TaAl₂W₃ (P4/mmm) | DFT-PBEsol | cell volume per atom: 15.6 Å³/atom
SrZn₂Bi₂ (C2/m) | SevenNet-l3i5 (machine-learned potential) | cell volume per atom: 30.5 Å³/atom